Simulation summary

Q: What does PBEsol ΔSCF on r²SCAN+rVV10 geometries give for a surface Zn atom (bonded to 3 O, and to C and Zn of the adsorbate; 1.5 Å below the adsorbate-free surface's top heavy atom) beside intact adsorbed ZnMe2 on pristine surface of amorphous InGaZnO4 (adsorbed at a surface density of 0.86 × 10¹⁴ per cm²) (remark: its lab check passed, but had no case like this; one small patch, and a learned potential made the glass; its calibration, in a metal, may not carry over; at best metastable, as a reacted form is lower)?
A: The Zn 2p3/2 binding energy (referenced to the vacuum level of the adsorbate-free surface, calibrated to one measured line) is 1027.36 eV.

Q: What does PBEsol ΔSCF on r²SCAN+rVV10 geometries give for a surface Zn atom (bonded to 4 O; 1.3 Å below the adsorbate-free surface's top heavy atom; one of 2 alike) beside reacted HF (split into F (on Zn) and H (on O)) on (0001)-oriented wurtzite-phase ZnO, surface-hydroxylated to 5.6 bridging OH groups/nm² (adsorbed at a surface density of 0.92 × 10¹⁴ per cm²) (remark: its lab check passed, but had no case like this; the slab has an unscreened polarization field; the slab's own field lowers the top's lines by roughly 0.2 eV against the substrate's; its calibration, in a metal, may not carry over; other products may be lower)?
A: The Zn 2p3/2 binding energy (referenced to the vacuum level of the adsorbate-free surface, calibrated to one measured line) is 1024.66 eV.